| Crystal | Space group | Theory | Remark | Alloy formation enthalpy from the P3̄m1 parent compounds Sr₂Zn₆In and Ba₂Zn₆In [meV atom⁻¹] |
|---|---|---|---|---|
| BaSrZn₆In | P3m1 | SCAN+rVV10 | doubtful: it includes the strain energy of another functional's geometry | 6.878 |